According to DFT (PBE), Ba₂TiOF₆ (Cc, monoclinic) has a calculated band gap Eg of 4.02 eV. At the r2SCAN+rVV10 level, AcSn2IBr6 (P21/m) shows a density ρ of 5.34 g/cm³, an energy above the lowest-energy combination of other phases of 24 meV atom⁻¹ and a cohesive energy of the solid of 3.50 eV/atom. At the r2SCAN+U level, holmium orthoferrite (HoFeO₃) shows a maximum altermagnetic spin splitting of 0.12 eV, an average altermagnetic spin splitting of 0.020 eV and an energy by which the lowest altermagnetic ordering is favored over its best non-AM competitor of 27.9 meV per magnetic atom. According to r2SCAN meta-GGA, K₂Ag₂F₅ (Pmn2₁, orthorhombic) has a density ρ of 4.03 g/cm³, an energy above the lowest-energy combination of other phases of 56 meV atom⁻¹, a cohesive energy of the solid of 3.31 eV/atom and a DOS at EF of 0.23 per eV per atom.